First-principles data

orthorhombic La₃TaO₇(110) on top of trigonal MgBr₂(0001)
functional: r2SCAN+rVV10 with HSE06 band edges
VBM of the film relative to the substrate: 0.494 eV
CBM of the film relative to the substrate: -0.0379 eV

monoclinic HfS₃(001) on top of cubic MgS(100), coincidence cell 2
functional: r2SCAN+rVV10 with HSE06 band edges
VBM of the film relative to the substrate: -1.11 eV
CBM of the film relative to the substrate: -3.01 eV